Computed values

Compound	Symmetry	Case	Functional	Remark	Energy relative to the P3m1 order with 0% unlike pairs [meV/atom]
Rb2SnPbAsBi	P3m1, #156	ordered P3m1 structure with 50% unlike-atom pairs	Hartree-Fock	doubtful: it includes the strain energy of another functional's geometry	2.163
Ta3NbW2C3	P3m1, #156	ordered P3m1 structure with 12% unlike-atom pairs	HSE06	doubtful: it includes the strain energy of another functional's geometry	-9.014
Nb2SSeTe2	P3m1, #156	ordered P3m1 structure with 10% unlike-atom pairs	r2SCAN	doubtful: it includes the strain energy of another functional's geometry	-1.945
W3S2Se2Te2	P3m1	P3m1 order with 4% unlike pairs	LAK	doubtful: it includes the strain energy of another functional's geometry	-3.201